First-principles data

a free-standing (101) film of 12 cation layers cut from polar orthorhombic (Pca21) ZrO2, polar axis c, with 3 H2O taken up on each face and 1 × (H⁺ taken off on the positive face and H⁺ added on the negative face) per 37 Å² cell
functional: one-shot HSE06 on r²SCAN+rVV10 orbitals and geometries
remark: this method missed its lab check; sensitive to the arrangement of H; the k-mesh can miss a band edge
ionisation energy I from bulk Ev at the surface with positive bound charge: 6.27 eV
ionisation energy I from bulk Ev at the surface with negative bound charge: 6.12 eV

unsupported 8-cation-layer (111) slab cleaved from ferroelectric o-HfO2 (Pca21), bare slab, in-plane cell relaxed, areas taken before relaxation, polar axis [001]
functional: one-shot HSE06 on r²SCAN+rVV10 orbitals and geometries
remark: not checked against measurements; the k-mesh can miss a band edge
IE (positive polar face): 4.22 eV
ionization potential (IP) of the negative polar face: 8.05 eV
electron affinity χ of the positively poled surface: 1.73 eV
electron affinity (negative polarization face): 5.56 eV
theoretical E_gap (counting any surface states): 2.5 eV

unsupported (111) nanosheet comprising 2 cationic layers of m-Hf0.5Zr0.5O2 (P21/c), 49 Å² in-plane cell with alternate Hf and Zr layers, 4 O replaced by 4 × 2 F at each of the two surfaces
functional: r²SCAN+rVV10
remark: not checked against measurements; it may have no barrier to the lower form; only metastable; the k-mesh can miss a band edge
IE (higher-E_vac face): 10.27 eV
E_vac − E_VBM at the surface with the lower E_vac: 10.23 eV
EA (higher-vacuum-level surface): 5.23 eV
electron affinity (EA) on the lower-vacuum-level side: 5.20 eV
theoretical E_gap (counting any surface states): 5.0 eV